extra Na atom in OSG (SiCOH) in which one quarter of the bridges are CH2, charge 0, mean over cells' lowest sites by HSE06 on r²SCAN geometries (remark: not checked against measurements; the glass is a bond-switching model; charge or spin leaves the guest in some cells; an electronic state is unsure) → solution energy (against a free Na atom) 0.03 eV
HfF4 adsorbed on amorphous Si3N4 with 4.3 NH2 and 4.3 NH per nm², coverage 0.86 per nm², intact by r²SCAN+rVV10 (remark: one small patch, and a learned potential made the glass; the surface is metastable, as it has a lower form) → shortest bond from adsorbate Hf to surface N 2.37 Å, shortest hydrogen bond (N-H···F, from the surface's H to the acceptor) 1.91 Å, largest change in Hf-F bond length on adsorption 0.092 Å